Calculated properties

compound  system  method  remark  result
H-terminated fcc Ir(111) (ordered 1×1 adlayer, θ = 1 ML)  primitive surface cell  PBEsol + SOC + Boltzmann transport  the same calculation in r2SCAN missed its lab check; the layer's order was imposed; the layer has no moiré or disorder to scatter from  diffuseness 1 - p of electron scattering (share of drift momentum lost, 0 if specular) 0.472; added resistivity times thickness per surface of a thick film 2.94 μΩ cm nm
C54 TiSi2(001) with one adsorbed F atom per cell  157 Å² surface cell, with a the shortest axis and c the longest  r2SCAN + Boltzmann transport  this method missed its lab check on pure metals; the bare face reconstructs in this cell  diffuseness 1 - p of electron scattering (share of drift momentum lost, 0 if specular) 0.466; added resistivity times thickness per surface of a thick film (averaged over current directions) 7.65 μΩ cm nm; added resistivity times thickness per surface of a thick film (current along [100]) 7.61 μΩ cm nm; added resistivity times thickness per surface of a thick film (current along [010]) 7.70 μΩ cm nm; diffuse-scattering cross-section per defect 31.9 Å²; rise in resistivity times thickness over the clean surface's, scaled to one defect per nm² 5.25 μΩ cm nm
Ti-adsorbed NiSi(010) surface in the MnP structure, 1 Ti atom per cell  114 Å² surface cell  LAK + Boltzmann transport  the same calculation in r2SCAN missed its lab check on pure metals  diffuseness 1 - p of electron scattering (share of drift momentum lost, 0 if specular) 0.775; added resistivity times thickness per surface of a thick film (averaged over current directions) 16.86 μΩ cm nm; added resistivity times thickness per surface of a thick film (current along [100]) 13.15 μΩ cm nm; added resistivity times thickness per surface of a thick film (current along [001]) 20.57 μΩ cm nm; diffuse-scattering cross-section per defect 42.8 Å²; rise in resistivity times thickness over the clean surface's, scaled to one defect per nm² 9.30 μΩ cm nm
thin melt-quenched SiO2 liner on CsCl-type OsAl(110)  layer of 38 atoms per nm², mean of 2 samples, 102 Å² surface cell  LAK + Boltzmann transport  the same calculation in r2SCAN missed its lab check on pure metals; a learned potential made the layer; the bare face reconstructs in this cell  diffuseness 1 - p of electron scattering (share of drift momentum lost, 0 if specular) 0.774; added resistivity times thickness per surface of a thick film (averaged over current directions) 8.57 μΩ cm nm; added resistivity times thickness per surface of a thick film (current along [001]) 4.98 μΩ cm nm; added resistivity times thickness per surface of a thick film (current along [1-10]) 12.16 μΩ cm nm
O/NiSi2(111) (fluorite, Si-terminated, 15.9 O atoms/nm², random deposition + anneal)  mean of 2 samples, cut with its top layer 0.78 Å above the next (Ni) layer, 151 Å² surface cell  LAK + Boltzmann transport  the same calculation in r2SCAN missed its lab check on pure metals  diffuseness 1 - p of electron scattering (share of drift momentum lost, 0 if specular) 0.747; added resistivity times thickness per surface of a thick film 23.40 μΩ cm nm
Al-terminated P6322 Al5W(10-10) with a flat, clean surface  primitive surface cell  PBEsol + Boltzmann transport  the same calculation in r2SCAN missed its lab check on pure metals  diffuseness 1 - p of electron scattering (share of drift momentum lost, 0 if specular) 0.429; added resistivity times thickness per surface of a thick film (averaged over current directions) 22.93 μΩ cm nm; added resistivity times thickness per surface of a thick film (current along [1-210]) 10.37 μΩ cm nm; added resistivity times thickness per surface of a thick film (current along [0001]) 35.72 μΩ cm nm; diffuseness 1 - p of electron scattering (share of drift momentum lost, 0 if specular) (before relaxation) 0.447; added resistivity times thickness per surface of a thick film (if it were fully diffuse) 53.48 μΩ cm nm
(110) facet of CsCl-type RhAl after random addition of 0.75 ML of native atoms at crystal lattice positions  mean of 2 samples, 100 Å² surface cell  r2SCAN + Boltzmann transport  this method missed its lab check on pure metals; a wider cell would probably scatter more  diffuseness 1 - p of electron scattering (share of drift momentum lost, 0 if specular) 0.601; added resistivity times thickness per surface of a thick film (averaged over current directions) 17.01 μΩ cm nm; added resistivity times thickness per surface of a thick film (current along [001]) 21.76 μΩ cm nm; added resistivity times thickness per surface of a thick film (current along [1-10]) 12.28 μΩ cm nm
MoSi2(101)-Si (C11b), flat clean surface  cut with its top layer 0.98 Å above the next (Si) layer, primitive surface cell  PBEsol + Boltzmann transport  the same calculation in r2SCAN missed its lab check on pure metals  diffuseness 1 - p of electron scattering (share of drift momentum lost, 0 if specular) 0.534; added resistivity times thickness per surface of a thick film (averaged over current directions) 55.65 μΩ cm nm; added resistivity times thickness per surface of a thick film (current along [010]) 3.60 μΩ cm nm; added resistivity times thickness per surface of a thick film (current along [10-1]) 108.42 μΩ cm nm; diffuseness 1 - p of electron scattering (share of drift momentum lost, 0 if specular) (before relaxation) 0.533; added resistivity times thickness per surface of a thick film (if it were fully diffuse) 104.26 μΩ cm nm
Al-terminated C15 Al2La(111) with a flat, clean surface  cut with its top layer 1.76 Å above the next (La) layer, primitive surface cell  PBEsol + Boltzmann transport  the same calculation in r2SCAN missed its lab check on pure metals  diffuseness 1 - p of electron scattering (share of drift momentum lost, 0 if specular) 0.959; added resistivity times thickness per surface of a thick film 28.52 μΩ cm nm; diffuseness 1 - p of electron scattering (share of drift momentum lost, 0 if specular) (before relaxation) 0.972; added resistivity times thickness per surface of a thick film (if it were fully diffuse) 29.75 μΩ cm nm
ideal flat Si-terminated LuSi(110) surface in the CrB-type phase, free of adsorbates  cut with its top layer 0.60 Å above the next (Si) layer, primitive surface cell  r2SCAN + Boltzmann transport  this method missed its lab check on pure metals  diffuseness 1 - p of electron scattering (share of drift momentum lost, 0 if specular) 0.639; added resistivity times thickness per surface of a thick film (averaged over current directions) 17.90 μΩ cm nm; added resistivity times thickness per surface of a thick film (current along [001]) 1.47 μΩ cm nm; added resistivity times thickness per surface of a thick film (current along [1-10]) 34.34 μΩ cm nm; diffuseness 1 - p of electron scattering (share of drift momentum lost, 0 if specular) (before relaxation) 0.640; added resistivity times thickness per surface of a thick film (if it were fully diffuse) 28.00 μΩ cm nm
O-adsorbed RuAl(110) surface in the CsCl structure, 1 O atom per cell  101 Å² surface cell  LAK + Boltzmann transport  the same calculation in r2SCAN missed its lab check on pure metals  diffuseness 1 - p of electron scattering (share of drift momentum lost, 0 if specular) 0.587; added resistivity times thickness per surface of a thick film (averaged over current directions) 6.43 μΩ cm nm; added resistivity times thickness per surface of a thick film (current along [001]) 2.06 μΩ cm nm; added resistivity times thickness per surface of a thick film (current along [1-10]) 10.81 μΩ cm nm; diffuse-scattering cross-section per defect 18.0 Å²; rise in resistivity times thickness over the clean surface's, scaled to one defect per nm² 1.98 μΩ cm nm
fcc Rh(110) slab with one H adsorbate atom per surface supercell  123 Å² surface cell  r2SCAN + Boltzmann transport  this method missed its lab check  diffuseness 1 - p of electron scattering (share of drift momentum lost, 0 if specular) 0.526; added resistivity times thickness per surface of a thick film (averaged over current directions) 3.14 μΩ cm nm; added resistivity times thickness per surface of a thick film (current along [1-10]) 2.44 μΩ cm nm; added resistivity times thickness per surface of a thick film (current along [001]) 3.84 μΩ cm nm; diffuse-scattering cross-section per defect 2.2 Å²; rise in resistivity times thickness over the clean surface's, scaled to one defect per nm² 0.13 μΩ cm nm
C adsorbed on the Al-terminated (100) surface of θ-CuAl2 (one atom per cell)  cut with its top layer 1.09 Å above the next (Al) layer, 115 Å² surface cell  LAK + Boltzmann transport  the same calculation in r2SCAN missed its lab check on pure metals; the bare face reconstructs in this cell; includes a change of the whole surface's reconstruction  diffuseness 1 - p of electron scattering (share of drift momentum lost, 0 if specular) 0.684; added resistivity times thickness per surface of a thick film (averaged over current directions) 10.17 μΩ cm nm; added resistivity times thickness per surface of a thick film (current along [001]) 8.56 μΩ cm nm; added resistivity times thickness per surface of a thick film (current along [010]) 11.78 μΩ cm nm; diffuse-scattering cross-section per defect 23.2 Å²; rise in resistivity times thickness over the clean surface's, scaled to one defect per nm² 3.46 μΩ cm nm
bcc W(110) surface with one S adatom per surface cell  114 Å² surface cell  r2SCAN + Boltzmann transport  this method missed its lab check  diffuseness 1 - p of electron scattering (share of drift momentum lost, 0 if specular) 0.184; added resistivity times thickness per surface of a thick film (averaged over current directions) 2.67 μΩ cm nm; added resistivity times thickness per surface of a thick film (current along [001]) 3.01 μΩ cm nm; added resistivity times thickness per surface of a thick film (current along [1-10]) 2.33 μΩ cm nm; diffuse-scattering cross-section per defect 16.3 Å²; rise in resistivity times thickness over the clean surface's, scaled to one defect per nm² 2.37 μΩ cm nm
CsCl-type NiAl(110) with 4.3 O atoms per nm², deposited at random and annealed  mean of 2 samples, 93 Å² surface cell  PBEsol + Boltzmann transport  the same calculation in r2SCAN missed its lab check on pure metals  diffuseness 1 - p of electron scattering (share of drift momentum lost, 0 if specular) 0.822; added resistivity times thickness per surface of a thick film (averaged over current directions) 11.32 μΩ cm nm; added resistivity times thickness per surface of a thick film (current along [001]) 7.31 μΩ cm nm; added resistivity times thickness per surface of a thick film (current along [1-10]) 15.36 μΩ cm nm
Al/Zr-terminated D023 Al3Zr(001) with a flat, clean surface  cut with its top layer 2.16 Å above the next (Al) layer, primitive surface cell  PBEsol + Boltzmann transport  the same calculation in r2SCAN missed its lab check on pure metals  diffuseness 1 - p of electron scattering (share of drift momentum lost, 0 if specular) 0.054; added resistivity times thickness per surface of a thick film 1.31 μΩ cm nm; diffuseness 1 - p of electron scattering (share of drift momentum lost, 0 if specular) (before relaxation) 0.057; added resistivity times thickness per surface of a thick film (if it were fully diffuse) 24.36 μΩ cm nm
bcc Mo(100) surface with one F adatom per surface cell  159 Å² surface cell  r2SCAN + Boltzmann transport  this method missed its lab check; the bare face reconstructs in this cell  diffuseness 1 - p of electron scattering (share of drift momentum lost, 0 if specular) 0.674; added resistivity times thickness per surface of a thick film 8.63 μΩ cm nm; diffuse-scattering cross-section per defect 6.5 Å²; rise in resistivity times thickness over the clean surface's, scaled to one defect per nm² 0.83 μΩ cm nm
thin melt-quenched SiOCH liner on CsCl-type IrAl(110)  layer of 54 atoms per nm², mean of 2 samples, 101 Å² surface cell  r2SCAN + Boltzmann transport  this method missed its lab check on pure metals; a learned potential made the layer; a wider cell would probably scatter more  diffuseness 1 - p of electron scattering (share of drift momentum lost, 0 if specular) 0.407; added resistivity times thickness per surface of a thick film (averaged over current directions) 17.67 μΩ cm nm; added resistivity times thickness per surface of a thick film (current along [001]) 9.89 μΩ cm nm; added resistivity times thickness per surface of a thick film (current along [1-10]) 25.19 μΩ cm nm
Al-terminated D022 Al3Ti(001) with a flat, clean surface  primitive surface cell  PBEsol + Boltzmann transport  the same calculation in r2SCAN missed its lab check on pure metals  diffuseness 1 - p of electron scattering (share of drift momentum lost, 0 if specular) 0.249; added resistivity times thickness per surface of a thick film 6.07 μΩ cm nm; diffuseness 1 - p of electron scattering (share of drift momentum lost, 0 if specular) (before relaxation) 0.248; added resistivity times thickness per surface of a thick film (if it were fully diffuse) 24.36 μΩ cm nm
D022 Al3Ta(112) with a flat, clean surface  primitive surface cell  PBEsol + SOC + Boltzmann transport  the same calculation in r2SCAN missed its lab check on pure metals  diffuseness 1 - p of electron scattering (share of drift momentum lost, 0 if specular) 0.629; added resistivity times thickness per surface of a thick film (averaged over current directions) 87.12 μΩ cm nm; added resistivity times thickness per surface of a thick film (current along [11-1]) 128.24 μΩ cm nm; added resistivity times thickness per surface of a thick film (current along [1-10]) 45.97 μΩ cm nm; diffuseness 1 - p of electron scattering (share of drift momentum lost, 0 if specular) (before relaxation) 0.641; added resistivity times thickness per surface of a thick film (if it were fully diffuse) 138.44 μΩ cm nm
O/Cu(100) (fcc Cu) at 3.9 O atoms/nm² after random deposition and annealing  mean of 2 samples, 102 Å² surface cell  r2SCAN + Boltzmann transport  this method missed its lab check; the samples are probably one ordered structure  diffuseness 1 - p of electron scattering (share of drift momentum lost, 0 if specular) 0.684; added resistivity times thickness per surface of a thick film 7.81 μΩ cm nm
hcp Ru (0001) facet carrying one N adatom per cell  101 Å² surface cell  r2SCAN + Boltzmann transport  this method missed its lab check  diffuseness 1 - p of electron scattering (share of drift momentum lost, 0 if specular) 0.443; added resistivity times thickness per surface of a thick film 3.17 μΩ cm nm; diffuse-scattering cross-section per defect 41.4 Å²; rise in resistivity times thickness over the clean surface's, scaled to one defect per nm² 2.96 μΩ cm nm
face-centered cubic Ir(100) coated with a thin melt-quenched SiOCH film  layer of 47 atoms per nm², mean of 2 samples, 118 Å² surface cell  PBEsol + Boltzmann transport  the same calculation in r2SCAN missed its lab check; a learned potential made the layer  diffuseness 1 - p of electron scattering (share of drift momentum lost, 0 if specular) 0.613; added resistivity times thickness per surface of a thick film 4.50 μΩ cm nm
bcc W(100) under a monolayer of hexagonal BN  161 Å² surface cell  LAK + Boltzmann transport  the same calculation in r2SCAN missed its lab check; the bare face reconstructs in this cell  diffuseness 1 - p of electron scattering (share of drift momentum lost, 0 if specular) 0.755; added resistivity times thickness per surface of a thick film 17.32 μΩ cm nm
Al-terminated C2/m CuAl(001) under a thin melt-quenched Al2O3 layer  layer of 51 atoms per nm², mean of 2 samples, cut with its top layer 0.22 Å above the next (Al) layer, termination variant 1, 146 Å² surface cell, cell with β = 125°  PBEsol + Boltzmann transport  the same calculation in r2SCAN missed its lab check on pure metals; a learned potential made the layer; the bare face reconstructs in this cell  diffuseness 1 - p of electron scattering (share of drift momentum lost, 0 if specular) 0.775; added resistivity times thickness per surface of a thick film (averaged over current directions) 17.97 μΩ cm nm; added resistivity times thickness per surface of a thick film (current along [010]) 14.02 μΩ cm nm; added resistivity times thickness per surface of a thick film (current along [100]) 21.90 μΩ cm nm
Al-terminated CsCl-type NiAl(100) under a thin melt-quenched SiC layer  layer of 44 atoms per nm², mean of 2 samples, 131 Å² surface cell  PBEsol + Boltzmann transport  the same calculation in r2SCAN missed its lab check on pure metals; a learned potential made the layer  diffuseness 1 - p of electron scattering (share of drift momentum lost, 0 if specular) 0.716; added resistivity times thickness per surface of a thick film 8.21 μΩ cm nm
B32 LiAl(110) with a flat, clean surface  primitive surface cell  r2SCAN + Boltzmann transport  this method missed its lab check on pure metals  diffuseness 1 - p of electron scattering (share of drift momentum lost, 0 if specular) 0.606; added resistivity times thickness per surface of a thick film (averaged over current directions) 48.07 μΩ cm nm; added resistivity times thickness per surface of a thick film (current along [1-10]) 31.58 μΩ cm nm; added resistivity times thickness per surface of a thick film (current along [001]) 64.67 μΩ cm nm; diffuseness 1 - p of electron scattering (share of drift momentum lost, 0 if specular) (before relaxation) 0.592; added resistivity times thickness per surface of a thick film (if it were fully diffuse) 79.36 μΩ cm nm
Si-terminated fluorite CoSi2(111) under a monolayer of hexagonal BN  cut with its top layer 0.77 Å above the next (Co) layer, 147 Å² surface cell  LAK + Boltzmann transport  the same calculation in r2SCAN missed its lab check on pure metals  diffuseness 1 - p of electron scattering (share of drift momentum lost, 0 if specular) 0.298; added resistivity times thickness per surface of a thick film 5.68 μΩ cm nm
Si-terminated fluorite CoSi2(111) under a thin melt-quenched Ru layer  layer of 30 atoms per nm², mean of 2 samples, cut with its top layer 0.77 Å above the next (Co) layer, 147 Å² surface cell  LAK + Boltzmann transport  the same calculation in r2SCAN missed its lab check on pure metals; a learned potential made the layer; so thin a layer can crystallize, which makes the result depend on the cell  diffuseness 1 - p of electron scattering (share of drift momentum lost, 0 if specular) 0.688; added resistivity times thickness per surface of a thick film 13.11 μΩ cm nm
Pd/Si-terminated Fe2P-type Pd2Si(0001) under a thin melt-quenched TiN layer  layer of 44 atoms per nm², mean of 2 samples, cut with its top layer 1.75 Å above the next (Pd/Si) layer, termination variant 1, 145 Å² surface cell  r2SCAN + Boltzmann transport  this method missed its lab check on pure metals; a learned potential made the layer; so thin a layer can crystallize, which makes the result depend on the cell  diffuseness 1 - p of electron scattering (share of drift momentum lost, 0 if specular) 0.824; added resistivity times thickness per surface of a thick film 41.08 μΩ cm nm
Al/Pd-terminated B20 PdAl(210) with a flat, clean surface  cut with its top layer 0.21 Å above the next (Al/Pd) layer, primitive surface cell  PBEsol + Boltzmann transport  the same calculation in r2SCAN missed its lab check on pure metals; leaves out conduction by topological surface states  diffuseness 1 - p of electron scattering (share of drift momentum lost, 0 if specular) 0.624; added resistivity times thickness per surface of a thick film (averaged over current directions) 21.70 μΩ cm nm; added resistivity times thickness per surface of a thick film (current along [001]) 19.21 μΩ cm nm; added resistivity times thickness per surface of a thick film (current along [1-20]) 24.23 μΩ cm nm; diffuseness 1 - p of electron scattering (share of drift momentum lost, 0 if specular) (before relaxation) 0.627; added resistivity times thickness per surface of a thick film (if it were fully diffuse) 34.80 μΩ cm nm
face-centered cubic Ir(110) coated with a thin melt-quenched SiO2 film  layer of 38 atoms per nm², mean of 2 samples, 125 Å² surface cell  r2SCAN + Boltzmann transport  this method missed its lab check; a learned potential made the layer  diffuseness 1 - p of electron scattering (share of drift momentum lost, 0 if specular) 0.783; added resistivity times thickness per surface of a thick film (averaged over current directions) 5.47 μΩ cm nm; added resistivity times thickness per surface of a thick film (current along [1-10]) 4.36 μΩ cm nm; added resistivity times thickness per surface of a thick film (current along [001]) 6.58 μΩ cm nm